DFT results

At the HSE06 level, the (11-20) surface plane of BaLaNO (space group R3m) (t_film = 5.7 Å) shows a theoretical band gap E_g of 1.45 eV.
At the HSE12s level, the (10-10) surface plane of ZrPtSi (space group P63mc) (t_film = 10.9 Å) shows a theoretical band gap E_g of 0.00 eV.
At the HSE06+D3(BJ) level, a two-dimensional crystal of HfSnS2Te2 (space group P2/m) (number of layers: 1) shows a theoretical band gap E_g of 0.00 eV.
According to r2SCAN, the (11-20) surface plane of NaFeO6I (space group P312) (t_film = 7.5 Å) has a theoretical band gap E_g of 0.54 eV.